First-principles data

r2SCAN+rVV10 predicts that atomic H adsorbed on bare zinc-blende ZnS(110) (coverage 0.82 per nm²) (remark: a bond of the surface opens) has a shortest bond from adsorbate H to surface S of 1.34 Å.